Computed values

SrCaTi₂Pd₄Sb₄ (No. 82), temperature: 300
functional: Boltzmann equation in r²SCAN
mean lattice thermal conductivity in r2SCAN at 300 K: 2.49 W/(m K)
lattice thermal conductivity in its worst direction at 300 K by the Boltzmann equation in r2SCAN: 2.46 W/(m K)
ratio of the best direction's lattice thermal conductivity to the worst's at 300 K by the Boltzmann equation in r2SCAN: 1.03
mean width of the phonons, as a share of their frequency, at 300 K by the Boltzmann equation in r2SCAN: 1.20 %
share of the lattice thermal conductivity that is tunnelling between modes at 300 K by the Boltzmann equation in r2SCAN: 6.00 %

In2Ga3O6N (P63mc), temperature: 300
functional: Boltzmann equation in r²SCAN
mean lattice thermal conductivity in r2SCAN at 300 K: 20.5 W/(m K)
lattice thermal conductivity in its worst direction at 300 K by the Boltzmann equation in r2SCAN: 15.39 W/(m K)
ratio of the best direction's lattice thermal conductivity to the worst's at 300 K by the Boltzmann equation in r2SCAN: 1.50
mean width of the phonons, as a share of their frequency, at 300 K by the Boltzmann equation in r2SCAN: 1.35 %
share of the lattice thermal conductivity that is tunnelling between modes at 300 K by the Boltzmann equation in r2SCAN: 1.43 %